Computed values

With a hydrogen-like model (on r2SCAN's band mass), we obtain for Li_i in zinc blende GeSi (No. 216) (remark: a hydrogen-like estimate) a HSE06 donor ionization energy of 0.02 eV and a deepest defect transition level measured from the nearer of the VBM and CBM (HSE06) of 0.02 eV.